{"formula": "MgHg5SeTe5", "sg": "P1", "case": "neutral missing mercury atom (site 3 of 5), calculated in a cell of 36 atoms", "xc": "rev-vdW-DF2", "calculated E_gap (HOMO-LUMO) [eV]": 0.000}
{"formula": "In6AlAs5Sb2", "sg": "P1", "case": "neutral antisite indium on the antimony sublattice (next to 1 Al and 3 In), calculated in a cell of 28 atoms", "xc": "HSE06", "calculated E_gap (HOMO-LUMO) [eV]": 0.000}
{"formula": "Ga2Al3N2P3", "sg": "P1", "xc": "PBEsol+D3(BJ)", "calculated E_gap (HOMO-LUMO) [eV]": 0.022}
{"formula": "Ge3Si8C", "sg": "P3m1", "case": "arsenic-on-silicon substitution (site 5 of 8), 1 in every 32 substituted", "xc": "r²SCAN", "calculated E_gap (HOMO-LUMO) [eV]": 0.000}
{"formula": "SrPdTe", "sg": "P63/mmc", "case": "I substituting for Te, 1 in 18", "xc": "optB88-vdW", "calculated E_gap (HOMO-LUMO) [eV]": 0.000}
{"formula": "La3SbO3", "sg": "P-1", "case": "germanium-on-antimony substitution, 1 in every 4 substituted", "xc": "HSE06", "calculated E_gap (HOMO-LUMO) [eV]": 0.000}
{"formula": "H6AlO4I", "sg": "C2/c", "case": "tin-on-aluminum substitution, 1 in every 4 substituted", "xc": "mTASK", "calculated E_gap (HOMO-LUMO) [eV]": 1.710}
{"formula": "In3Al4As5Sb2", "sg": "Cm", "case": "Pb substituting for In (site 2 of 3), 1 in 9", "xc": "PBEsol", "calculated E_gap (HOMO-LUMO) [eV]": 0.000}
{"formula": "CuAu-ordered copper indium disulfide", "case": "tellurium-on-sulfur substitution, 1 in every 16 substituted", "xc": "LDA", "calculated E_gap (HOMO-LUMO) [eV]": 0.053}
{"formula": "BaCa3Pd", "sg": "I4mm", "case": "neutral missing calcium atom (5-fold site), calculated in a cell of 25 atoms", "xc": "optB86b-vdW", "calculated E_gap (HOMO-LUMO) [eV]": 0.000}
{"formula": "La5Ru3Al2", "sg": "I2_13", "case": "iridium-on-ruthenium substitution, 1 in every 12 substituted", "xc": "r²SCAN", "calculated E_gap (HOMO-LUMO) [eV]": 0.000}
{"formula": "Mo4SSe2Te5", "sg": "P3m1", "case": "neutral missing selenium atom (site 2 of 2), calculated in a cell of 36 atoms", "xc": "HISS", "calculated E_gap (HOMO-LUMO) [eV]": 0.000}
{"formula": "MgCdZn2Se4", "sg": "P3m1", "case": "neutral Zn interstitial, 32-atom cell", "xc": "LDA", "calculated E_gap (HOMO-LUMO) [eV]": 0.035}
{"formula": "SrLaAgSTe2", "sg": "Cmcm", "case": "antimony-on-tellurium substitution, 1 in every 12 substituted", "xc": "mBEEF", "calculated E_gap (HOMO-LUMO) [eV]": 0.000}
{"formula": "antifluorite dimagnesium germanide", "case": "rhodium-on-magnesium substitution, 12.5% Rh doping", "xc": "WC", "calculated E_gap (HOMO-LUMO) [eV]": 0.000}
{"formula": "CdHg7S4Se4", "sg": "Pm", "case": "silver-on-mercury substitution (site 4 of 7), 1 in every 14 substituted", "xc": "r²SCAN", "calculated E_gap (HOMO-LUMO) [eV]": 0.000}